Simulation summary

Formula & System & Functional & Remark & Result \\
\hline
free-standing (100)-oriented anatase TiO$_{2}$ film (I41/amd, 8 cation layers thick) & +2% equibiaxial strain, adsorbate-free & r²SCAN+rVV10 & not checked against measurements & cation interlayer distance d_1,2, counted from the surface and averaged over the two sides of the slab 1.552 Å; cation interlayer distance d_2,3, counted from the surface and averaged over the two sides of the slab 2.123 Å; cation interlayer distance d_3,4, counted from the surface and averaged over the two sides of the slab 1.662 Å; cation interlayer distance d_4,5, counted from the surface and averaged over the two sides of the slab 2.040 Å \\
a free-standing (010) film of 6 cation layers cut from monoclinic (P21/c) HfO2 & with 2 HF taken up on each face per 26 Å² cell & r²SCAN+rVV10 & not checked against measurements & cation interlayer distance d_1,2, counted from the surface and averaged over the two sides of the slab 2.591 Å; cation interlayer distance d_2,3, counted from the surface and averaged over the two sides of the slab 2.594 Å; cation interlayer distance d_3,4, counted from the surface and averaged over the two sides of the slab 2.590 Å \\
isolated slab with 8 metal-atom layers built from bulk P21/c ZrO$_{2}$ in the ($\bar{1}$01) orientation & clean surface, 2×1 supercell & r²SCAN+rVV10 & not checked against measurements & cation interlayer distance d_1,2, counted from the surface and averaged over the two sides of the slab 1.739 Å; cation interlayer distance d_2,3, counted from the surface and averaged over the two sides of the slab 1.867 Å; cation interlayer distance d_3,4, counted from the surface and averaged over the two sides of the slab 2.008 Å; cation interlayer distance d_4,5, counted from the surface and averaged over the two sides of the slab 1.913 Å \\
isolated slab with 6 metal-atom layers built from bulk P21/c Hf$_{0.5}$Zr$_{0.5}$O$_{2}$ in the (100) orientation & Hf/Zr in alternate layers, double-sided adsorption, 1 H$_{2}$O per side, cell area 27 Å² & r²SCAN+rVV10 & not checked against measurements & cation interlayer distance d_1,2, counted from the surface and averaged over the two sides of the slab 2.255 Å; cation interlayer distance d_2,3, counted from the surface and averaged over the two sides of the slab 2.793 Å; cation interlayer distance d_3,4, counted from the surface and averaged over the two sides of the slab 2.246 Å \\